{"compound": "Ca3MgO4", "space_group": "Cmmm", "system": "-0.8% uniaxial strain along [001]", "method": "DD-RSH-CAM", "calculated energy band gap [eV]": 7.4}